Task: estimate the transition-state theory on rev-vdW-DF2//r2SCAN+rVV10 result for the reaction C4H12NSi* + H2O → C4H13NOSi + H* at a full inhibitor layer of bis(dimethylamino)dimethylsilane (bound by SiMe2(NMe2)2 + H* → SiC4H12N* + C2H7N; 2.3 per nm²) on hydroxylated monoclinic ZrO$_{2}$($\bar{1}$11) facet bearing 4.5 bridging OH groups per square nanometer (1.33 nm² supercell, gas pressure 10 Pa) (remark: r2SCAN+rVV10 missed its lab check on layers' densities and losses; a higher saddle may lie on the way; with estimated vibrations).
Answer: log10(k/s⁻¹) from the adsorbed state at 250 °C -0.4

Task: estimate the transition-state theory on ωB97M-V//r2SCAN+rVV10 result for the reaction N-H* + HfCl4 → N-HfCl3* + HCl at a full inhibitor layer of HCOOH (bound by HCOOH + NH2* → CHO2* + NH3; 4.3 per nm²), less one molecule per cell, on a-Si$_{3}$N$_{4}$ slab terminated by NH$_{2}$ (4.3 nm⁻²) and NH (4.3 nm⁻²) (1.16 nm² supercell, gas pressure 10 Pa) (remark: not checked against measurements; its edge-sharing tetrahedra may be unusually reactive; one patch of a glass that a learned potential made; the slab has a lower form; with estimated vibrations).
Answer: log10(k/s⁻¹) from the adsorbed state at 250 °C -2.5

Q: What does transition-state theory on HSE06-D3(BJ)//r2SCAN+rVV10 give for the reaction [C4H7O2]* + MoCl5 → Cl* + [C4H7O2]MoCl4* at a full inhibitor layer of butanoic acid (bound by nPrCOOH + OH* → C4H7O2* + H2O; 4.5 per nm²), less one molecule per cell, on a-Al$_{2}$O$_{3}$ (7.2 OH/nm²) (1.11 nm² supercell, gas pressure 10 Pa) (remark: not checked against measurements; an unconfirmed saddle; its electronic state is in doubt; one patch of a glass that a learned potential made; the reference layer relaxed to a lower form; the slab has a lower form; with estimated vibrations)?
A: The log10(k/s⁻¹) from the adsorbed state at 400 °C is -3.8.

Task: estimate the transition-state theory on optB88-vdW//r2SCAN+rVV10 result for the reaction [C2H3O2]* + Hf(NO3)4 → NO3* + [C2H3O2]Hf(NO3)3 at a full inhibitor layer of acetic acid (bound by AcOH + OH* → C2H3O2* + H2O; 3.4 per nm²) on a-SiO$_{2}$ (4.1 OH/nm²) (1.45 nm² supercell, gas pressure 10 Pa) (remark: not checked against measurements; an unconfirmed saddle; one patch of a glass that a learned potential made; the slab has a lower form; with estimated vibrations).
Answer: log10(k/s⁻¹) from the adsorbed state at 250 °C -4.1

Task: estimate the transition-state theory on rev-vdW-DF2//r2SCAN+rVV10 result for the reaction AcOH → C2H3O2* + H* (by C-H scission; AcOH = acetic acid) on Ru (0001), bare (1.01 nm² supercell, gas pressure 10 Pa) (remark: this method missed its lab check on sticking probabilities).
Answer: log10(k/s⁻¹) from the adsorbed state at 250 °C 7.5

Q: What does transition-state theory on rev-vdW-DF2//r2SCAN+rVV10 give for the reaction [C6H6N]* + Ru(tmm)(CO)3 → [C6H6N]Ru(tmm)(CO)2* + CO (Ru(tmm)(CO)3 = tricarbonyl(trimethylenemethane)ruthenium) at a full inhibitor layer of aniline (bound by aniline + OH* → C6H6N* + H2O; 4.2 per nm²) on a-HfO$_{2}$ (6.7 OH/nm²) (1.19 nm² supercell, gas pressure 10 Pa) (remark: not checked against measurements; from a constrained structure, not a true saddle; one patch of a glass that a learned potential made; with estimated vibrations)?
A: The log10(k/s⁻¹) from the adsorbed state at 250 °C is -28.8.

Task: estimate the transition-state theory on optB88-vdW//r2SCAN+rVV10 result for the reaction Ru(tmm)(CO)3 → Ru(tmm)(CO)2* + CO* (Ru(tmm)(CO)3 = tricarbonyl(trimethylenemethane)ruthenium) at a full inhibitor layer of diethyl sulfide (bound by Et2S → C4H9S* + ½ H2; 2.7 per nm²) on Cu (111), bare (1.48 nm² supercell, gas pressure 10 Pa) (remark: not checked against measurements; the inhibitors move aside, over an unknown barrier; the top may be a constrained point on the way into the layer; with estimated vibrations).
Answer: log10(k/s⁻¹) from the adsorbed state at 250 °C -1.9

Q: What does transition-state theory on optB88-vdW//r2SCAN+rVV10 give for the reaction Mo(PhEt)2 → Mo(PhEt)* + PhEt* (Mo(PhEt)2 = bis(ethylbenzene)molybdenum) at a full inhibitor layer of pyridine (bound by pyridine → C5H4N* + ½ H2; 4.5 per nm²) on clean TiN(100) surface (1.78 nm² supercell, gas pressure 10 Pa) (remark: not checked against measurements; from a constrained structure, not a true saddle; its electronic state is in doubt; with estimated vibrations)?
A: The log10(k/s⁻¹) from the adsorbed state at 250 °C is -69.2.

Q: What does transition-state theory on optB88-vdW//r2SCAN+rVV10 give for the reaction [C5H7O2]* + Mo(NtBu)2(NMe2)2 → NMe2* + [C5H7O2]Mo(NtBu)2(NMe2)* (Mo(NtBu)2(NMe2)2 = bis(tert-butylimido)bis(dimethylamido)molybdenum) at a full inhibitor layer of acetylacetone (enol) (bound by Hacac → C5H7O2* + ½ H2; 2.7 per nm²), less one molecule per cell, on W (110), bare (1.48 nm² supercell, gas pressure 10 Pa) (remark: not checked against measurements; from a constrained structure, not a true saddle; with estimated vibrations)?
A: The log10(k/s⁻¹) from the adsorbed state at 250 °C is -5.4.

Q: What does transition-state theory on optB88-vdW//r2SCAN+rVV10 give for the reaction O-[C4H12NSi]* + TiCl4 → O-TiCl3* + [C4H12NSi]Cl* at a full inhibitor layer of bis(dimethylamino)dimethylsilane (bound by SiMe2(NMe2)2 + H* → SiC4H12N* + C2H7N; 2.0 per nm²) on a-TiO$_{2}$ (4.1 OH/nm²) (1.46 nm² supercell, gas pressure 10 Pa) (remark: not checked against measurements; one patch of a glass that a learned potential made; with estimated vibrations)?
A: The log10(k/s⁻¹) from the adsorbed state at 250 °C is 2.5.

Task: estimate the transition-state theory on optB88-vdW//r2SCAN+rVV10 result for the reaction Mo(PhEt)2 → Mo(PhEt)* + PhEt* (Mo(PhEt)2 = bis(ethylbenzene)molybdenum) at a full inhibitor layer of acetylacetone (enol) (bound by Hacac → C5H7O2* + ½ H2; 3.3 per nm²), less one molecule per cell, on Mo (110), bare (1.54 nm² supercell, gas pressure 10 Pa) (remark: not checked against measurements; from a constrained structure, not a true saddle; the top may be a constrained point on the way into the layer; with estimated vibrations).
Answer: log10(k/s⁻¹) from the adsorbed state at 250 °C -15.3

Q: What does transition-state theory on optB88-vdW//r2SCAN+rVV10 give for the reaction N-H* + SiMe3(NMe2) → N-SiMe3* + HNMe2 (SiMe3(NMe2) = (dimethylamino)trimethylsilane) on amorphous Si2N2O with 1.7 NH2, 3.4 OH and 3.4 NH per nm² (1.18 nm² cell, gas at 10 Pa) (remark: r2SCAN+rVV10 missed its lab check on sticking probabilities; its edge-sharing tetrahedra may be unusually reactive; one patch of a glass that a learned potential made; the slab has a lower form; with estimated vibrations)?
A: The log10(k/s⁻¹) from the adsorbed state at 250 °C is -0.4.

Task: estimate the transition-state theory on HSE06-D3(BJ)//r2SCAN+rVV10 result for the reaction SiH4 → SiH3* + H* (opening one of the surface's Si-Si bonds) on Si(110), with one H on each top Si atom (1.25 nm² cell, gas at 10 Pa) (remark: r2SCAN+rVV10 missed its lab check on sticking probabilities; with estimated vibrations).
Answer: log10(k/s⁻¹) from the adsorbed state at 250 °C -12.9

Task: estimate the transition-state theory on HSE06-D3(BJ)//r2SCAN+rVV10 result for the reaction Hf(NEtMe)4 → Hf(NEtMe)3* + NEtMe* (with further changes of bonds; Hf(NEtMe)4 = tetrakis(ethylmethylamido)hafnium) on Cu$_{2}$O(100) surface bearing 5.6 bridging OH groups per nm², representing the native oxide of copper (1.43 nm² supercell, gas pressure 10 Pa) (remark: r2SCAN+rVV10 missed its lab check on sticking probabilities; a higher saddle may lie on the way; an unconfirmed saddle; from a constrained structure, not a true saddle; with estimated vibrations).
Answer: log10(k/s⁻¹) from the adsorbed state at 250 °C 6.8